formula & space group & case & method & remark & result \\
\hline
Mo substituting for Al at the Σ3 (112)[1-10] symmetric tilt grain boundary in CsCl-type IrAl & - & one solute atom per 0.88 nm² & RPBE & not checked against measurements & segregation energy at the most stable site, relative to a substitutional site in bulk IrAl (negative = favorable segregation) -0.96 eV \\
reaction Ru(CO)4(g) + Al(CH3)3(g) → RuAl(s) + 3/2 C2H6(g) + 4 CO(g) & - & - & ωB97M(2) with measured sublimation enthalpies and rev-vdW-DF2's formation energy of the solid & the same calculation in ωB97M-V missed its lab check & enthalpy of reaction at 298 K -1.07 eV \\
reaction Si$_{3}$H$_{8}$* → SiH$_{3}$SiH$_{2}$SiH$_{2}$* + H* on Si-terminated CoSi$_{2}$(111) precovered with 0.7 iPr-dad per nm² & - & 1.49 nm² cell, iPr-dad: 1,4-diisopropyl-1,4-diazabutadiene & RPBE//rev-vdW-DF2 & the clean surface's cell may differ in width; the clean surface's value is doubtful & transition-state energy relative to that on the clean surface, both referenced to the gas phase 0.28 eV \\
gas-phase oxidative addition Ir(C$_{2}$H$_{4}$)(acac) + CH$_{3}$CH$_{2}$I → Ir(C$_{2}$H$_{4}$)(C$_{2}$H$_{5}$)(acac)I & - & acac: acetylacetonate & r2SCAN-D4//ωB97X-D3(BJ) & the same calculation in ωB97M-V missed its lab check on transition metals' reaction enthalpies & reaction enthalpy ΔH$_{r}$ (298 K) -235.6 kJ/mol \\
alpha-SnO & P4/nmm & Na on Sn's site next to interstitial H, charge 0, C1 symmetry, local vibrational mode: the highest of 3, mainly a stretch of O-H & PBEsol at r2SCAN's lattice & - & mode frequency (harmonic) 3232 cm⁻¹ \\
N$_{2}$H$_{4}$* → 2 NH$_{2}$* on acac-precovered Ir(111) (1.9 acac/nm²) & - & 1.61 nm² cell, acac: acetylacetonate & harmonic transition-state theory on r2SCAN+rVV10//rev-vdW-DF2 & the same calculation in rev-vdW-DF2 missed its lab check on clean surfaces' barriers; any barrier to entering the layer is left out & log10 of the reactive uptake coefficient at 300 °C, excluding site blocking by the layer 0.0 \\
nitrided SiO2 on 4H-SiC(11-20) & - & Si atom (bonded to 1 H at 1.80 Å and 4 C at 1.89 to 1.93 Å; bonded to the added H; 5.3 Å into the 4H-SiC from the interface) at interstitial H (charge -1; 6.8 Å into the 4H-SiC from the interface) in a stack & PBEsol ΔSCF on HSE06 geometries & atoms' shifts narrowly missed their lab check; one small model of the interface; the frozen core made Si's shifts 12% too large in test molecules & shift in the silicon 2p core-electron binding energy from its mean inside the pristine 4H-SiC -0.62 eV; ΔE$_{init}$(Si 2p) relative to the mean binding energy inside defect-free 4H-SiC -0.58 eV; Si 2p binding energy shift due to final-state effects, relative to the average inside the 4H-SiC with the defect absent -0.04 eV \\
near-interface As dangling bond in Al$_{2}$O$_{3}$/In$_{0.5}$Ga$_{0.5}$As(110) with two As-Ga back bonds and one As-In back bond & - & 1.1 Å into the In0.5Ga0.5As from interface 2, the lower (110) face of In0.5Ga0.5As against Al2O3, total charge 0, reaction: As-H + H2O → As-OH + H2 & HISS & one path at one site in one model; an end point may not be fully relaxed; the path dips below its start; not checked against measurements & energy change of the reaction (products minus reactants) 0.86 eV \\
GaP (gallium phosphide) & - & S$_{P}$–S$_{P}$ complex, charge +1, spin 1/2, about C2v symmetry, nucleus: P with 4 Ga at 2.35 to 2.39 Å, 2.39 Å from the atom with the most spin, mean of 2 alike & r2SCAN on HSE06 geometries & this charge is never the stable one; the isotropic part lacks core polarization & ³¹P Fermi contact hyperfine constant 123 MHz; axial hyperfine parameter b of phosphorus-31 (with A∥ = a + 2b) 17.0 MHz \\
Si2N2O & Cmc21 & B on Si's site, net spin 2 μB at charge +1 and 1 μB at charge 0 & DD-r2SCAN & such barriers missed their lab check, and real ones can be far lower & hole capture barrier from Marcus theory (initial charge state 0) 0.00 eV \\
reaction SiF* + H* → HF* + Si* on Si-terminated ZrSi2(021) (axes c < a < b) & - & - & harmonic transition-state theory on rev-vdW-DF2 & this method missed its lab check on barriers & log10 of the forward rate constant in s⁻¹ at 200 °C, per site at unit coverages -11.2; log10 of the forward rate constant in s⁻¹ at 300 °C, per site at unit coverages -7.0; log10 of the forward rate constant in s⁻¹ at 400 °C, per site at unit coverages -4.0; common logarithm of the rate constant of the back reaction in s⁻¹ per site, at 300 °C and unit coverages 7.0 \\
periodic anatase TiO$_{2}$/SiO$_{2}$ (001) heterostructure & - & 2 then 1 cation planes, unstressed, s.g. C2/c, ideal-anatase setting with a ≤ b, monodomain, 0 K, at constant strain & DFT-LDA & the same calculation in r2SCAN+rVV10 missed its lab check & relative permittivity perpendicular to the layers, evaluated between ±1 MV/cm 12.8; out-of-plane polarisation induced by a field of 1 MV/cm 1.04 μC cm⁻²; energy-storage density W at E = 1 MV/cm (E ⊥ layers) 0.52 J/cm³ \\